Computed values

According to HSE06, Ga$_{2}$Sr$_{3}$N$_{4}$ (space group Pnna, #52) has a magnetic moment per atom of 0.00 μB/atom.